Calculations on a nanosheet of InGaTe2 with r2SCAN yield an average in-plane Young's modulus of the sheet of 52.00 N/m.

With PBE, we obtain for a sheet of MoSSe an average in-plane Young's modulus of the sheet of 112.7 N/m.

Calculations on a nanosheet of boron nitride with PBE yield an average in-plane Young's modulus of the sheet of 275.2 N/m.

Calculations on a nanosheet of cadmium fluoride with PET-OMat-S (machine-learned potential) yield an average in-plane Young's modulus of the sheet of 37.39 N/m.